Calculated properties

Bi3Pt2Te (space group P-3), P_Te, 1 in 6; PET-MAD-S 1.6 (machine-learned potential); substitution energy 0.5 eV
NiTaP (010) (space group Pnma), 5.3 Å film; GGA-PBEsol; density of states within about 0.2 eV of the Fermi level 0.870 states/eV per atom